{"compound": "MoOI₄(ads) → MoOI₃(ads) + I(ads) on Si-terminated Mo₃Si(110)", "method": "harmonic transition-state theory on RPBE//rev-vdW-DF2", "log10 of the rate constant of the forward reaction in s⁻¹ at 200 °C": 11.0, "log10 of the rate constant of the forward reaction in s⁻¹ at 300 °C": 11.2, "log10 of the rate constant of the forward reaction in s⁻¹ at 400 °C": 11.4, "300 °C reverse rate constant per site at unit coverages, log10(k/s⁻¹)": 4.0, "base-10 logarithm of the reactive sticking coefficient at 300 °C": 0.0}
{"compound": "surface reaction C5H4(C2H5)* + O* → cyclo[C(CHCH₃)CHCHCHCH]* + OH* on the (111) facet of Rh", "method": "harmonic transition-state theory on optB88-vdW//rev-vdW-DF2", "remark": "the same calculation in rev-vdW-DF2 missed its lab check on barriers; the barrier may be too low, as DFT didn't follow the whole path", "log10(kf/s⁻¹) at 200 °C, per site at unit coverages": 2.7, "log10(kf/s⁻¹) at 300 °C, per site at unit coverages": 4.5, "log10(kf/s⁻¹) at 400 °C, per site at unit coverages": 5.8, "300 °C reverse rate constant per site at unit coverages, log10(k/s⁻¹)": 3.1}
{"compound": "the reaction Mo(NH3)F2* → Mo(NH3)F* + F* on Mo/N-terminated β-Mo2N(001)", "method": "harmonic transition-state theory on optB88-vdW//rev-vdW-DF2", "remark": "the same calculation in rev-vdW-DF2 missed its lab check on barriers", "log10 of the rate constant of the forward reaction in s⁻¹ at 200 °C": 3.9, "log10 of the rate constant of the forward reaction in s⁻¹ at 300 °C": 5.5, "log10 of the rate constant of the forward reaction in s⁻¹ at 400 °C": 6.5, "300 °C reverse rate constant per site at unit coverages, log10(k/s⁻¹)": 10.3}
{"compound": "the reaction H2O* → OH* + H* on Al-terminated RuAl(100)", "method": "harmonic transition-state theory on optB88-vdW//rev-vdW-DF2", "remark": "the same calculation in rev-vdW-DF2 missed its lab check on barriers", "log10 of the rate constant of the forward reaction in s⁻¹ at 200 °C": 9.8, "log10 of the rate constant of the forward reaction in s⁻¹ at 300 °C": 10.3, "log10 of the rate constant of the forward reaction in s⁻¹ at 400 °C": 10.6, "300 °C reverse rate constant per site at unit coverages, log10(k/s⁻¹)": 0.2, "base-10 logarithm of the reactive sticking coefficient at 300 °C": -0.4}